YMn4Si2 (Cmmm, orthorhombic), neutral Y interstitial (Y_i), supercell size: 28 atoms, reference: pure elements; r2SCAN (remark: doubtful: a missing or small moment may come from starting with too little spin, or none); E_f 7.14 eV
CoIn8 (P31m, trigonal), neutral missing In atom (v_In) (next to 2 Co and 8 In), In-rich environment, 27 atoms per supercell; LDA (remark: doubtful: it includes the strain energy of another functional's geometry); E_f 1.02 eV
PH4Br (P4/nmm), neutral Br vacancy, 48-atom cell, from the pure elements; vdW-DF-cx (remark: doubtful: it includes the strain energy of another functional's geometry); E_f 3.90 eV
SrPdIn (P-6m2, hexagonal), neutral missing Pd atom (v_Pd), supercell size: 36 atoms, reference: pure elements; PBEsol (remark: doubtful); E_f 1.24 eV
Sn3Sb2As (I4/mmm), neutral Sn vacancy (next to 1 As and 5 Sb), 30-atom cell, from the pure elements; SevenNet-0 (machine-learned potential); E_f 0.72 eV
HfZrAg (P4/nmm), neutral O interstitial, 24-atom cell, from the pure elements; MS1 (remark: doubtful: it includes the strain energy of another functional's geometry); E_f -5.65 eV
LaIr2CoAl4 (R-3m, rhombohedral), neutral missing Al atom (v_Al) (13-fold site), supercell size: 32 atoms, reference: pure elements; vdW-DF (remark: doubtful: it includes the strain energy of another functional's geometry); E_f 3.01 eV
Ga6As5Sb (P3m1), neutral As vacancy (site 2 of 5), 36-atom cell, from the pure elements; PBEsol; E_f 2.92 eV
cubic perovskite rubidium manganese trichloride, neutral missing Cl atom (v_Cl), supercell size: 40 atoms, reference: pure elements; PBEsol (remark: doubtful: the run may have ended in a false, metastable or unconverged electronic or spin state); E_f 3.76 eV
ZrPd14In (P4/mmm, tetragonal), neutral In-on-Pd antisite defect (In_Pd) (site 3 of 5), supercell size: 32 atoms, reference: pure elements; r²SCAN+D3(BJ)-ATM; E_f -1.87 eV
HfTa4VC4 (P2/m), neutral C interstitial, 30-atom cell, from the pure elements; r²SCAN+SOC (remark: doubtful: it includes the strain energy of another functional's geometry); E_f 0.29 eV
La3InSn3 (P-1, triclinic), neutral missing La atom (v_La) (8-fold site), supercell size: 28 atoms, reference: pure elements; PET-OMat-S (machine-learned potential); E_f 2.55 eV
Hf2TaSnS8 (P3m1, trigonal), neutral missing S atom (v_S) (site 7 of 8), supercell size: 48 atoms, reference: pure elements; HSE06+D3(BJ) (remark: doubtful: it includes the strain energy of another functional's geometry); E_f 4.82 eV
Na2LiCoH6 (P-3m1, trigonal), neutral interstitial O atom (O_i), supercell size: 60 atoms, reference: pure elements; PBEsol; E_f -2.58 eV
GeSi7 (P2/c), neutral Ge interstitial, 32-atom cell, Si-rich; TPSS (remark: doubtful: it includes the strain energy of another functional's geometry); E_f 3.34 eV
La2Cu4Ga3Sn (P-4m2, tetragonal), neutral Cu-on-Ga antisite defect (Cu_Ga) (4-fold site), supercell size: 30 atoms, reference: pure elements; PET-OMat-S (machine-learned potential); E_f 0.81 eV
BaAg3Te3 (R-3), neutral Te vacancy, 28-atom cell, from the pure elements; HSE06 (remark: doubtful: it includes the strain energy of another functional's geometry); E_f 0.08 eV
CsFeGaF6 (P312, trigonal), neutral Ga interstitial (Ga_i), supercell size: 27 atoms, reference: pure elements; r²SCAN+rVV10 (remark: doubtful: it includes the strain energy of another functional's geometry); E_f 3.16 eV
Ga3B5N4As4 (Cm, monoclinic), neutral As-on-B antisite defect (As_B) (site 1 of 5), supercell size: 32 atoms, reference: pure elements; rev-vdW-DF2 (remark: doubtful: it includes the strain energy of another functional's geometry); E_f 4.54 eV
TiV3O8 (Pm, monoclinic), neutral missing vanadium atom (Va_V) (site 1 of 3), supercell size: 24 atoms, reference: pure elements; PBEsol; E_f 3.98 eV
GaAl4P2As3 (Imm2, orthorhombic), neutral missing Al atom (v_Al) (site 2 of 4), supercell size: 30 atoms, reference: pure elements; r2SCAN; E_f 4.92 eV
Ca2AsH (Cmcm, orthorhombic), neutral missing Ca atom (v_Ca) (8-fold site), supercell size: 32 atoms, reference: pure elements; PBEsol; E_f 4.19 eV
IrNiCu2Al4 (Cmm2, orthorhombic), neutral missing Ir atom (v_Ir), supercell size: 32 atoms, reference: pure elements; SevenNet-0 (machine-learned potential); E_f 2.27 eV
Mg4IrRh3 (R-3m), neutral Ir vacancy, 32-atom cell, from the pure elements; r²SCAN+SOC (remark: doubtful: it includes the strain energy of another functional's geometry); E_f 0.78 eV